DFT results

We ran HSE06 on Li<sub>Ga</sub>–Si<sub>Ga</sub> in hexagonal GaN (charge +1, spin 1, about C1 symmetry, nucleus: Ga with 4 N at 1.93 to 1.95 Å, 1.95 Å from the atom with the most spin) (remark: the isotropic part lacks core polarization) and found that its principal ⁶⁹Ga hyperfine value (smallest in size) is -48.9 MHz, its principal ⁶⁹Ga hyperfine value (middle in size) is -50.0 MHz and its principal ⁶⁹Ga hyperfine value (largest in size) is -51.4 MHz.

When Hg<sub>Ga</sub> in β-Ga<sub>2</sub>O<sub>3</sub> (charge 0, spin 1/2, on the Ga site with 6 O at a mean 2.00 Å, about C1 symmetry, nucleus: Ga with 4 O at 1.83 to 1.85 Å, 3.32 Å from the atom with the most spin) is calculated with HSE06 (remark: the isotropic part lacks core polarization), the principal ⁶⁹Ga hyperfine value (smallest in size) is -25.2 MHz, the principal ⁶⁹Ga hyperfine value (middle in size) is -29.6 MHz and the principal ⁶⁹Ga hyperfine value (largest in size) is -30.1 MHz.

When vanadium incorporated on the gallium sublattice in zinc-blende GaAs (charge 0, spin 1, about Td symmetry, nucleus: Ga with 4 As at 2.45 to 2.46 Å, 4.02 Å from the atom with the most spin, mean of 12 alike) is calculated with HSE06 (remark: the isotropic part lacks core polarization), the principal ⁶⁹Ga hyperfine value (smallest in size) is 22.8 MHz, the principal ⁶⁹Ga hyperfine value (middle in size) is 22.9 MHz and the principal ⁶⁹Ga hyperfine value (largest in size) is 25.5 MHz.